DFT results

ordered Ga0.4Al0.3In0.3P0.4Sb0.6 (space group Cm, no. 8), at a pressure of 1.5 GPa / HSE06 hybrid DFT / calculated band-gap energy 0.71 eV
RuI3 (space group C2/m) / HSE06 hybrid DFT (remark: doubtful) / calculated band-gap energy 0.78 eV
manganese germanide Mn3Ge (space group Pm-3n, no. 223) / rev-vdW-DF2 / calculated band-gap energy 0.00 eV [experiment: Mn3Ge (phase not stated): band gap 0 eV (a metal, no gap)]
La4FeCuCo2Ge8 (space group Cm, no. 8), -1.5% isotropic strain within the (001) plane / HSE06 hybrid DFT / calculated band-gap energy 0.00 eV
C18H4Cl4As4S4 (space group P-1, no. 2), -3% uniaxial strain parallel to [001] / HSE06+D3(BJ) / calculated band-gap energy 1.48 eV
yttrium tin telluride Y2SnTe4 (space group Cm, no. 8), at a pressure of 1.5 GPa / revM06 / calculated band-gap energy 2.26 eV
CdSbO2F (space group P21/m, no. 11) / DFT-LDA / calculated band-gap energy 1.99 eV
Ruddlesden–Popper Li2SrNb2O7 (space group I4/mmm, no. 139), -1% isotropic strain within the (001) plane / HSE06 hybrid DFT / calculated band-gap energy 3.00 eV
ordered Sn0.75Si0.25SSe (space group P2/m, no. 10), +0.75% isotropic strain within the (100) plane / HSE06+D3 / calculated band-gap energy 1.47 eV
Ti3S3Se2Te (space group P3m1, no. 156), lattice fixed to that of Mo3S3Se2Te / HLE17 / calculated band-gap energy 0.00 eV
magnesium vanadium oxide MgVO3 (space group Cmcm, no. 63) / HSE06 hybrid DFT / calculated band-gap energy 4.05 eV
zirconium titanium tin sulfide ZrTi2SnS8 (space group P2, no. 3) / HSE06+D3(BJ) / calculated band-gap energy 0.84 eV
Ba4GeTeIBr (space group P2/m, no. 10) / GW (G0W0@HSE06) (remark: doubtful: the k-mesh, or the interpolation on it, may be too coarse) / calculated band-gap energy 0.25 eV
CuCdHgGaS4 (space group I-4, no. 82) / evGW0@r²SCAN / calculated band-gap energy 0.99 eV
ordered MnSi0.5Ge0.5 (space group P21, no. 4) / AM05 / calculated band-gap energy 0.00 eV
vanadium (space group Pm-3n, no. 223) / DFT-LDA / calculated band-gap energy 0.00 eV [experiment: V (Im-3m): band gap 0 eV (a metal, no gap)]
NaMgSbCl6 (space group P312, no. 149) / r2SCAN meta-GGA / calculated band-gap energy 3.55 eV
Ni2In-type strontium fluoride (space group P63/mmc, no. 194), at a pressure of 6 GPa / HSE06 hybrid DFT / calculated band-gap energy 8.63 eV
HfNi2Zn intermetallic (space group P4/mmm, no. 123) / r²SCAN+rVV10 / calculated band-gap energy 0.00 eV
Cu2HgGeS2Te2 (space group C2, no. 5), lattice fixed to that of Cu2HgSnS2Te2 / HSE06 hybrid DFT / calculated band-gap energy 0.50 eV
Sb2PTe3 (space group Cm, no. 8), lattice fixed to that of As2PTe3 / HSE06+D3(BJ) / calculated band-gap energy 0.00 eV
BaLa2O4 (space group Fd-3m) / DD-RSH-CAM / calculated band-gap energy 6.04 eV
titanium aluminum tin carbide Ti4AlSnC2 (space group P-6m2, no. 187) / r2SCAN meta-GGA / calculated band-gap energy 0.00 eV
Pt5Ni intermetallic (space group P4/mmm, no. 123), (100)-layered antiferromagnetic order / GGA-PBEsol / calculated band-gap energy 0.00 eV
Li3CeSb2 (space group P-3m1), +1.2% shear strain between [11-20] and [1-100] / HSE06 hybrid DFT / calculated band-gap energy 0.24 eV
titanium cobalt germanide TiCo6Ge6 (space group P6/mmm, no. 191), -2.25% uniaxial strain parallel to [0001] / HSE06 hybrid DFT / calculated band-gap energy 0.00 eV
PN2Cl5 (space group P1, no. 1) / DD-RSH-CAM / calculated band-gap energy 6.68 eV
In2Ga2P3As (space group Pm), -0.75% biaxial strain in the (001) plane / HSE06@PBE / calculated band-gap energy 1.01 eV
Ge3Cl8 (space group F-43c), at 6 GPa / HSE06+D3(BJ) / calculated band-gap energy 5.08 eV
B-type Sc2O3 (space group C2/m) / HSE12s / calculated band-gap energy 5.64 eV [experiment: Sc2O3 (Ia-3): band gap 6.0 eV (approximate)]
silver bismuth telluride (space group R-3m, no. 166), R-3m symmetry prior to optimization / WC / calculated band-gap energy 0.00 eV [experiment: AgBiTe2 (rocksalt (B1), Fm-3m): band gap 0.3 eV]
NiAgAl3 intermetallic (space group Cm, no. 8) / OFR2 / calculated band-gap energy 0.00 eV